Calculated properties

SevenNet-l3i5 (machine-learned potential) gives CaCoGa$_{4}$ (space group Pmma, no. 51) a formation energy per atom of -0.40 eV/atom.
DFT-PBEsol gives SnAg$_{2}$BeSe$_{4}$ (space group I-4) a formation energy per atom of -0.34 eV/atom.